Calculated properties

formula & symmetry & case & theory & remark & formation energy [eV per atom] \\
\hline
Ca2SnTe3 & P-3m1 & - & MS2 & doubtful: it includes the strain energy of another functional's geometry & -1.2 \\
CuSiAsS & #160 & - & SevenNet-0 (machine-learned potential) & - & -0.3 \\
Ca2MgSbAs & #36 & - & r2SCAN & - & -1.1 \\
Be2Cd2SeTe3 & #38 & - & HSE06 & - & -0.5 \\
yttrium zirconium boride YZrB4 & #191 & 1 + 1 superlattice & RPA@r²SCAN & - & -0.9 \\
TaB2F8 & #12 & - & mBEEF & doubtful: it includes the strain energy of another functional's geometry & -2.4 \\
intermetallic BaIr & #166 & - & LDA & - & -0.1 \\
intermetallic Hf2PdAg & #123 & - & r2SCAN & - & -0.2 \\
zinc lead iodide ZnPb2I6 & #12 & - & LDA & - & -0.9 \\
potassium lithium hafnium telluride K2Li2HfTe4 & #21 & - & PET-OMat-S+D3(BJ) (machine-learned potential) & - & -1.0 \\
copper tin phosphide CuSnP2 & #122 & - & HSE06 & - & 0.0 \\
ordered Mg0.4Zn0.6Se & #160 & - & AM05 & doubtful: it includes the strain energy of another functional's geometry & -0.9 \\